Q: What does HSE06 under pressure (with r²SCAN's cells and pressures) give for monoclinic cadmium tetraphosphide (CdP4) (space group P21/c)?
A: The volume deformation potential aV of the HSE06 gap is 4.49 eV and the volume deformation potential aV of the smallest direct HSE06 gap is 4.48 eV.

Task: estimate the HSE06, on r²SCAN's cells result for triclinic Sr7Cs34S24 (space group P1).
Answer: volume deformation potential aV of the HSE06 gap -1.98 eV and rate of change of the HSE06 band gap with pressure 121 meV per GPa

Task: estimate the HSE06 under pressure (with r²SCAN+rVV10's cells and pressures) result for cubic GaLiRb2Br6 (space group Fm-3m).
Answer: volume deformation potential aV of the HSE06 gap -0.43 eV and volume deformation potential aV of the smallest direct HSE06 gap -0.43 eV

Q: What does HSE06 under pressure (with r²SCAN's cells and pressures) give for cubic perovskite ZnAgF3?
A: The volume deformation potential aV of the HSE06 gap is 1.88 eV and the volume deformation potential aV of the smallest direct HSE06 gap is -1.26 eV.